Within r²SCAN, TiRh₆Ir (Fm3̄m) is found to have a N(EF) of 0.73 per eV per atom. Within r²SCAN, PrCuSn (P63/mmc) is found to have a Sn 5p PDOS per atom integrated over occupied states of 3.3 and an occupied Sn 5p band center relative to the Fermi level of -2.20 eV.